* gas-phase silyl-transfer TS leading from the reactants Ta(CH3O)5 and Si2H6 to the products Ta(CH3O)4(SiH3) and SiH3OCH3, singlet path: ωB97X-D3(BJ) Ta-O distance (breaking bond) 2.14 Å, Ta-O Mayer bond order (breaking bond) 0.47, Si-Si distance (breaking bond) 2.51 Å, Si-Si Mayer bond order (breaking bond) 0.74, Ta-Si distance (forming bond) 2.87 Å, Ta-Si Mayer bond order (forming bond) 0.33
* the second transition state in the aqueous cleavage of the Ta-O bond of TaO(OH)2-OTaO(OH)2 (a cluster model of Ta2O5) by HF2⁻, 2 further explicit waters, etchant at 1 mol/L, a path on which the metal first binds the new group; at this point: Ta-F forms: B3LYP-D4/C-PCM Ta-O distance (bond to the leaving group) 1.993 Å, magnitude of the imaginary frequency 61 cm-1, Ta-F distance (forming bond) 3.174 Å, angle between the forming bond and the bond to the leaving group 78 degrees